DFT results

formula & space group & system & method & softest optical mode frequency at q = 0 (negative if unstable) [cm⁻¹] \\
\hline
titanium(IV) oxide & Fm-3m & on the lattice of ZrO2 & GGA-PBEsol & -245.4 \\
D019 Ti3Ga & - & -1.5% biaxial strain in the (0001) plane & GGA-PBEsol & 134.8 \\